The (112) surface of Ba₂AcAlO₅ (barium actinium aluminum oxide) (space group I4/mcm, no. 140) was studied in DFT (r2SCAN) (remark: perhaps lowered by a distortion), where its surface energy equals 0.8 J/m². The (312) surface of Sr₃CuZn₂Si₃ (strontium copper zinc silicide) (space group Cmcm, no. 63) was studied in DFT (r2SCAN), where its surface energy equals 0.9 J/m². Within DFT (r2SCAN), the ZrTaIr₂SnSb (112) surface (space group P-4m2, no. 115) is found to have a surface energy of 2.0 J/m². Within r2SCAN+rVV10, the (100) surface of K₂CdO₂ (potassium cadmium oxide) (space group Pbcn, no. 60) is found to have a surface energy of 0.5 J/m². Within DFT (r2SCAN), the Ta₂CSe (0001) surface (space group R-3m, no. 166) is found to have a surface energy of 0.0 J/m². The (21-30) surface of Al₂O₃ (aluminium oxide) (space group P6₃/mmc, no. 194) was studied in DFT (r2SCAN), where its surface energy equals 1.8 J/m². Measurements on Al2O3 (phase not stated) find a mean surface energy of 0.905 J/m² (polycrystal). the IrSiS (11-1) surface (space group P2₁/c, no. 14) was studied in r2SCAN+rVV10, where its surface energy equals 1.7 J/m². Within r2SCAN+rVV10, the Cs₂Cu₂MgI₃Br₃ (101) surface (space group P2₁/m, no. 11) is found to have a surface energy of 0.1 J/m². the Nb₂MoCN₂ (013) surface (space group Amm2, no. 38) was studied in DFT-PBEsol, where its surface energy equals 3.1 J/m². Within DFT (r2SCAN), the (100) surface of Nd₅NiBi₂ intermetallic (space group Pbam, no. 55) is found to have a surface energy of 0.8 J/m². Within DFT (r2SCAN), the (211) surface of A15 Mo3Ga (space group Pm-3n) is found to have a surface energy of 2.9 J/m². the monoclinic lutetium(III) oxide (401) surface (space group C2/m, no. 12) was studied in DFT (r2SCAN), where its surface energy equals 1.2 J/m². The (321) surface of Sc₄NiPd₃ intermetallic (space group Im-3m, no. 229) (spin-restricted) was studied in DFT (r2SCAN), where its surface energy equals 1.4 J/m². Within r2SCAN+U, the (11-1) surface of SrBi₂O₄ (strontium bismuth oxide) (space group C2/c, no. 15) is found to have a surface energy of 0.4 J/m². Within DFT (r2SCAN), the Ti₃B₄O₆N₄ (0001) surface (space group P312, no. 149) is found to have a surface energy of 0.0 J/m². Within DFT (r2SCAN), the (0001) surface of TlInS₂ (thallium indium disulfide) (space group R-3m, no. 166) is found to have a surface energy of 0.2 J/m². The (110) surface of SrCa2N2 (space group Ibca) was studied in r2SCAN+U (remark: may be polar), where its surface energy equals 0.9 J/m². the TiW₂MnFe₅Al₃ (100) surface (space group I-4m2, no. 119) (spin-restricted) was studied in DFT (r2SCAN), where its surface energy equals 3.2 J/m². The (331) surface of ScZrAgGa intermetallic (space group F-43m, no. 216) was studied in DFT (r2SCAN), where its surface energy equals 1.5 J/m². Within DFT (r2SCAN), the (100) surface of Hf₇Zr₈WO₃₂ (hafnium zirconium tungsten oxide) (space group I-42m, no. 121) is found to have a surface energy of 2.2 J/m². Within DFT (r2SCAN), the Zr₅Mo₂Ge₂C₆ (0001) surface (space group P6₃/mmc, no. 194) is found to have a surface energy of 1.4 J/m². The (331) surface of Cs2AgNdCl6 (space group Fm-3m) was studied in r2SCAN+rVV10 (remark: perhaps lowered by a distortion), where its surface energy equals 0.3 J/m². the double perovskite Sr₂InTaO₆ (11-1) surface was studied in DFT (r2SCAN), where its surface energy equals 1.3 J/m². The (100) surface of TiFeSb (space group Pnma) was studied in DFT (r2SCAN), where its surface energy equals 1.2 J/m². the Rb₄AsBr₃ (001) surface (space group P2₁, no. 4) was studied in r2SCAN+rVV10, where its surface energy equals 0.2 J/m². Within DFT (r2SCAN), the (0001) surface of Ti4Ge2C3 (space group R-3m) is found to have a surface energy of 1.6 J/m². Within DFT (r2SCAN), the (0001) surface of Hf4Sn2C3 (space group P-3m1) is found to have a surface energy of 0.5 J/m². the La₇PdTa₇MoO₃₂ (001) surface (space group P1, no. 1) was studied in DFT (r2SCAN), where its surface energy equals 0.9 J/m². The (311) surface of MnTi2O4 (space group Fd-3m) was studied in DFT (r2SCAN), where its surface energy equals 1.3 J/m². Within DFT (r2SCAN), the (101) surface of CsSrBr₃ (cesium strontium bromide) (space group Pnma, no. 62) is found to have a surface energy of 0.2 J/m². Within DFT (r2SCAN), the (11-20) surface of Ta₃Au intermetallic (space group R-3m, no. 166) is found to have a surface energy of 2.4 J/m². the orthorhombic palladium disulfide (001) surface was studied in r2SCAN+rVV10, where its surface energy equals 0.2 J/m².